diopside (CaMgO6Si2) (uniaxial strain ∥ [010]: +1.5%) was studied in DFT (PBE), where its first-shell Ca bond distance (max.) equals 2.849 Å and its mean transverse strain ε_trans equals -0.318 %.